crystal  system  functional  mean Bader charge of Sr [e]  mean Bader charge of Hf [e]  mean Bader charge of O [e]
vacancy-compensated Sr-doped Pca2₁ HfO₂, Sr on 6.25% of cation sites and vacancies on 3.12% of O sites  in-plane lattice fixed to the polar phase's (111) plane at 0% biaxial strain, most stable orientation of this phase, one Hf₃₀Sr₂O₆₂ special quasirandom structure  r2SCAN+rVV10  1.59  2.72  -1.37